First-principles data

Formula & Symmetry & System & Functional & Quadrupolar coupling constant C_Q of ¹¹⁵In [MHz] & Integrated spin magnetization in the atom's Voronoi volume [electrons] \\
\hline
bixbyite In2O3 & Ia-3 & Hf on In's site next to Mg on In's site, charge +1, spin 1/2, on the In site with 6 O at a mean 2.18 Å and the In site with 6 O at a mean 2.19 Å, about C1 symmetry, nucleus: In with 5 O at 2.09 to 2.19 Å, 2.58 Å from the atom with the most spin & DD-PBE0 on HSE06 geometries & 147 & -0.005 \\
wurtzite GaN & P63mc & In on Ga's site next to Li on Ga's site, charge -1, spin 1/2, about Cs symmetry, nucleus: In with 4 N at 2.08 to 2.13 Å, part of the defect, 5.05 Å from the atom with the most spin & DD-PBE0 on HSE06 geometries & -110 & 0.002 \\